[r2SCAN+rVV10//rev-vdW-DF2] the reaction Al(CH3CH(CH2)CH3)Cl* → Al(CH3CH(CH2)CH3)* + Cl* on Al/Ni-terminated NiAl(110) (remark: this method puts whole depositions too far uphill): energy of reaction with all species adsorbed separately = 0.33 eV
[RPBE//rev-vdW-DF2] reaction Ti(CH3CH(CH3)O)(CH3C(CH3)O)* → Ti(CH3CH(CH3)O)* + CH3C(CH3)O* on Al-terminated Al3Ti(110) (remark: this method puts whole depositions too far uphill; the program warned about an electronic state): energy of reaction with all species adsorbed separately = 0.85 eV
[r2SCAN+rVV10//rev-vdW-DF2] *CH3NCH2 + *O → *CH3NCH + *OH on W(110) (remark: not checked against measurements): energy of reaction with all species adsorbed separately = 0.51 eV
[r2SCAN on r2SCAN+rVV10 geometries] Si28B24N54C8H10 model of amorphous SiBCN with 8 at.% hydrogen, reaction B-N + H2O → B-OH + H-N of one molecule with one B-N bond, at one 1.51 Å bond picked as typical, with the attacked B bonded to 2 N and 1 C, and the leaving N to 1 B and 2 Si at angles of 124° and 140° to the bond (remark: the same calculation in r2SCAN+rVV10 missed its lab check on reaction energies; the glass is a bond-switching model; this glass's gap and easiest reactions may be those of defects): energy of reaction from the separated gas molecule and glass, negative when energetically favored = -0.38 eV